monoclinic Al$_{6}$Cs$_{4}$O$_{11}$ (C2/m, No. 12) by r²SCAN => ρ 4.24 g/cm3, energy above the lowest-energy combination of other phases 27 meV atom⁻¹, energy of cohesion 5.52 eV per atom
orthorhombic ZnGeF$_{6}$ (zinc hexafluorogermanate) (Fdd2, No. 43) by HSE06 => calculated E$_{gap}$ 7.68 eV
orthorhombic CuNaS (Pnma, No. 62) by HSE06 => enthalpy of formation -0.76 eV per atom
La8Ni4Br7 (C2/m) by r²SCAN => enthalpy of formation -1.33 eV per atom